Calculated properties

hexagonal niobium nitride (10-10)/orthorhombic strontium zirconate (101) Schottky contact, lattice match 3 | r2SCAN+rVV10 with HSE06 band edges (remark: this method failed a lab check: a barrier's change between two metals on one substrate) | barrier height Φ_Bn 2.59 eV | barrier height Φ_Bp 2.72 eV
In0.75Ga0.25As/In0.5Ga0.5As heterostructure grown on InP(001) | HSE06 + spin-orbit coupling | conduction-band edge of In0.5Ga0.5As above that of In0.75Ga0.25As 0.141 eV | valence-band edge of In0.75Ga0.25As above that of In0.5Ga0.5As 0.0625 eV | calculated E_g(In0.75Ga0.25As) 0.448 eV | calculated E_g(In0.5Ga0.5As) 0.652 eV
P63/mmc Ta2GaC(0001) on P-3m1 Hf2N2S(0001) | r2SCAN+rVV10 with HSE06 band edges (remark: this method failed a lab check: a barrier's change between two metals on one substrate) | barrier height Φ_Bn -0.201 eV | barrier height Φ_Bp 1.95 eV
molybdenum sulfide selenide/tin disulfide vdW heterojunction | r2SCAN+rVV10 with HSE06 band edges (remark: this method failed a lab check: barrier for holes) | valence-band edge of SnS2 above that of MoSeS -1.07 eV